DFT results

Within GGA-PBEsol, orthorhombic TaTi3Si4 in Pmmm (-1.6% [100] uniaxial strain) is found to have a longest center-to-vertex distance in the Ti coordination polyhedron of 2.906 angstrom and a mean transverse strain ε_trans of 0.533 %.
Within GGA-PBE, monoclinic ordered Hf0.5Ti0.5O2 in P2/c (-1% [001] uniaxial strain) is found to have a longest center-to-vertex distance in the Ti coordination polyhedron of 2.101 angstrom and a mean transverse strain ε_trans of 0.279 %.
orthorhombic Ti3NiSi4 in Pmm2 was studied in GGA-PBE, where its longest center-to-vertex distance in the Ti coordination polyhedron equals 3.007 angstrom.
orthorhombic Pb2TiSnO6 in Pmm2 (under biaxial strain of -1% in the (100) plane) was studied in GGA-PBEsol, where its longest center-to-vertex distance in the Ti coordination polyhedron equals 2.036 angstrom and its out-of-plane strain normal to (100) equals 0.728 %.
Within GGA-PBEsol, orthorhombic TiWAl in Fmm2 (-1.6% [010] uniaxial strain) is found to have a longest center-to-vertex distance in the Ti coordination polyhedron of 3.280 angstrom and a mean transverse strain ε_trans of 0.432 %.
Within GGA-PBEsol, orthorhombic BST 50/50 in Imm2 (+1.2% [100] uniaxial strain) is found to have a longest center-to-vertex distance in the Ti coordination polyhedron of 2.107 angstrom and a mean transverse strain ε_trans of -0.200 %.
C54 titanium disilicide in Fddd (under biaxial strain of +2.4% in the (001) plane) was studied in GGA-PBE, where its longest center-to-vertex distance in the Ti coordination polyhedron equals 2.843 angstrom and its out-of-plane strain normal to (001) equals -0.748 %.
orthorhombic ordered Hf0.5Ti0.5Ge in Pmma (-2.4% [001] uniaxial strain) was studied in GGA-PBEsol, where its longest center-to-vertex distance in the Ti coordination polyhedron equals 3.045 angstrom and its mean transverse strain ε_trans equals 0.631 %.
Within GGA-PBE, orthorhombic TiPtSi2 in Pmn2_1 (under biaxial strain of +1.5% in the (001) plane) is found to have a longest center-to-vertex distance in the Ti coordination polyhedron of 2.749 angstrom and an out-of-plane strain normal to (001) of -1.325 %.
Within GGA-PBE, Ba2ZrTiO6 in Amm2 (+0.5% uniaxial strain along [100]) is found to have a longest center-to-vertex distance in the Ti coordination polyhedron of 1.983 angstrom and a mean transverse strain ε_trans of -0.160 %.
Within r2SCAN meta-GGA, monoclinic TiNbCN in Cm (under biaxial strain of -0.75% in the (001) plane) is found to have a longest center-to-vertex distance in the Ti coordination polyhedron of 2.192 angstrom and an out-of-plane strain normal to (001) of 0.503 %.
Within GGA-PBEsol, CrTi2HfN4 in Pmmm (+2% biaxial strain in the (001) plane) is found to have a longest center-to-vertex distance in the Ti coordination polyhedron of 2.191 angstrom and an out-of-plane strain normal to (001) of -1.188 %.